First-principles data

According to HISS, Ga<sub>2</sub>AlB<sub>2</sub>As<sub>5</sub> (space group #8) has a theoretical band gap of 1.38 eV.

According to DFT (PBEsol), ScNiCuSn (space group #216) has a volume of 15.2 Å³/atom.

At the DFT (r2SCAN) level, Si<sub>2</sub>CGe(010) (space group #12) (3.5 Å thick film) shows a density of states within about 0.2 eV of the Fermi level of 0.049 states/eV per atom.

According to DFT (PBEsol), Mn<sub>4</sub>Ir<sub>2</sub>Rh<sub>4</sub>Pt<sub>2</sub>AlGa<sub>3</sub> (space group #42) has a density of 12.50 g/cm³, a mean distance to the nearest neighbour of 2.591 Å, a lattice constant a of 8.501 Å, a lattice constant b of 8.505 Å, a lattice constant c of 12.07 Å and a mean distance from Al to its 14 nearest neighbours of 2.774 Å.

At the r2SCAN+SOC level, a neutral platinum vacancy defect (Vac<sub>Pt</sub>) (next to 2 Ge and 10 Pt) in Pt<sub>5</sub>Ge (space group #12) (36-site supercell, μ_Pt at the Pt-rich limit) (remark: doubtful: it includes the strain energy of another functional's geometry) shows a defect formation energy of 0.63 eV.

At the optB86b-vdW level, CdS (space group Cm) shows a theoretical widest gap near the Fermi level of 1.017 eV and a theoretical gap between filled and empty levels of 1.017 eV. In the lab, CdS (phase not stated) shows a band gap of 2.4 eV (bulk macrocrystals).

At the optPBE-vdW level, AgCuSn (space group #216) shows a density of states within about 0.4 eV of the Fermi level of 0.367 states/eV per atom.

At the DFT (r2SCAN) level, Ba<sub>2</sub>FeO<sub>2</sub>F<sub>2</sub> (space group #139) shows a volume of 16.3 Å³/atom.

At the r2SCAN+D3(BJ) level, Mg<sub>3</sub>MoN<sub>4</sub>(001) (space group #12) (12.1 Å thick film) shows a surface energy of 1.37 J/m2.

According to hybrid DFT (HSE06), a (101) slab of CoIn<sub>2</sub> (thickness ~8 Å, Fe replacing the outermost Co atoms) has a net moment of 0.67 μB/atom.

At the HSEsol level, InGaSb<sub>2</sub>(100) (space group #31) (11.1 Å thick film) shows an electron affinity of 3.87 eV.

At the DFT (PBEsol) level, a neutral indium vacancy defect (Vac<sub>In</sub>) (site 1 of 2) in La<sub>2</sub>YIn<sub>3</sub>Te<sub>6</sub> (space group #12) (36-atom supercell, referenced to the pure elements) (remark: doubtful) shows a defect formation energy of 0.27 eV.

At the DFT (PBEsol) level, Y3GaS6 (space group Cmc21) (remark: doubtful) shows a mean electron mass of 0.57 m_e.

According to rVV10, Mg<sub>2</sub>Al<sub>2</sub>S<sub>2</sub>Se<sub>3</sub> (space group #164) has an elastic constant C13 of 16.13 GPa, an elastic constant C33 of 60.70 GPa, an elastic constant C44 of 12.78 GPa and a Poisson's ratio (Hill average) of 0.274.

According to DFT (PBEsol), CdHgSSe(11-20) (space group #156) (4.2 Å thick film) has a surface energy of 0.22 J/m2.

At the DFT (PBEsol) level, Zr<sub>4</sub>Sb<sub>2</sub>AsP(11-20) (space group #164) (7.7 Å thick film) shows a work function of 4.05 eV.

According to rVV10, Fe substituting for Ta in Hf2TaS4Se2 (space group P3m1) (1 in 4) has a substitution energy of 1.58 eV.

According to DFT (r2SCAN), Zr<sub>2</sub>CrWTa<sub>4</sub>C<sub>8</sub> (space group #2) has a density of states within about 0.4 eV of the Fermi level of 0.297 states/eV per atom, a spin polarisation near the Fermi level of -1.84 %, a largest spin moment on one atom of 2.386 μB and an energy of mixing from ZrCrTa2C4 and ZrWTa2C4 in the C2/m structure of -4.445 meV/atom.

According to r2SCAN+D3(BJ), LaSi (space group #63) has a density of states within about 0.4 eV of the Fermi level of 0.637 states/eV per atom.

According to LAK, A15 Nb3Al (space group Pm-3n) has a density of states within about 0.4 eV of the Fermi level of 1.227 states/eV per atom.

At the DFT (r2SCAN) level, an oxygen dopant on a carbon site (O<sub>C</sub>) (site 1 of 2) in Ti<sub>5</sub>V<sub>2</sub>C<sub>3</sub> (space group #166) (1/12 substitution) (remark: doubtful: the cells may differ in a second way, such as a distortion that only some of them made, so their differences needn't come from the stated change) shows a substitution energy of -4.37 eV.

According to DD-r2SCANH, a phosphorus dopant on a nitrogen site (P<sub>N</sub>) (site 4 of 8) in YSc<sub>6</sub>GaN<sub>8</sub> (space group #25) (1/16 substitution) has a theoretical widest gap near the Fermi level of 0.753 eV and a theoretical gap between filled and empty levels of 0.753 eV.

At the hybrid DFT (HSE06) level, PbTe<sub>3</sub>(100) (space group #129) (13.4 Å thick film) (remark: doubtful: it includes the strain energy of another functional's geometry) shows a surface energy of 0.03 J/m2.

At the hybrid DFT (HSE06) level, Sr<sub>3</sub>CaS<sub>4</sub>(110) (space group #123) (11.8 Å thick film) shows a theoretical band gap of 3.52 eV.